- MgZn3O4 (Pmc21), +3% shear strain between [010] and [001]: DFT (r2SCAN) hole conductivity effective mass (directional harmonic mean) 0.878 m₀, strain-induced change in total energy 1.396 meV atom⁻¹, shear component of the stress tensor 1.264 GPa
- In4Hf2SiO12 (P1): DFT-PBEsol (remark: doubtful) hole conductivity effective mass (directional harmonic mean) 4.220 m₀
- Mg<sub>2</sub>SiO<sub>4</sub> (dimagnesium silicate) (Cmc2<sub>1</sub>): DFT-PBEsol (remark: doubtful) hole conductivity effective mass (directional harmonic mean) 1.272 m₀
- ordered In<sub>0.5</sub>Ga<sub>0.5</sub>N (Pmc2<sub>1</sub>): DFT-PBEsol hole conductivity effective mass (directional harmonic mean) 0.184 m₀, modulus of rigidity (Hill average) 74.90 GPa, Young's modulus (Voigt–Reuss–Hill average) 194.1 GPa, Poisson's ratio (Voigt–Reuss–Hill average) 0.296, hardness (Vickers, empirical estimate) 11.31 GPa
- Mo2O2ICl7 (P1), at 1 GPa: DFT (LDA) (remark: doubtful) hole conductivity effective mass (directional harmonic mean) 2.641 m₀
- Bi1 K4 Na2 Sb1 (P-6m2): DFT (r2SCAN) hole conductivity effective mass (directional harmonic mean) 0.510 m₀, modulus of rigidity (Hill average) 10.18 GPa, Young's modulus (Voigt–Reuss–Hill average) 24.93 GPa, C<sub>11</sub> 32.68 GPa, C<sub>12</sub> 8.92 GPa
- Ca1 Ga4 O7 (C2/c), +1.6% uniaxial strain parallel to [100]: DFT-PBEsol (remark: doubtful) hole conductivity effective mass (directional harmonic mean) 1.657 m₀
- B2 Ga1 Lu1 O6 (R-3), under biaxial strain of -3% in the (0001) plane: DFT (r2SCAN) hole conductivity effective mass (directional harmonic mean) 1.685 m₀, strain-induced change in total energy 23.70 meV atom⁻¹, average in-plane stress (tensile positive) -12.58 GPa
- C<sub>22</sub>H<sub>18</sub>B<sub>2</sub> (P2<sub>1</sub>/c), under 2 GPa pressure: r2SCAN+D3(BJ) hole conductivity effective mass (directional harmonic mean) 2.490 m₀
- Al1 N3 W1 (Pmc2<sub>1</sub>): DFT-PBEsol hole conductivity effective mass (directional harmonic mean) 0.856 m₀, 50th-percentile optical transition energy 4.870 eV
- Mo1 Se6 W2 (P-6m2): SCAN hole conductivity effective mass (directional harmonic mean) 0.992 m₀
- Cd1 Pb1 S2 (P3m1): DFT-PBEsol (remark: doubtful) hole conductivity effective mass (directional harmonic mean) 0.730 m₀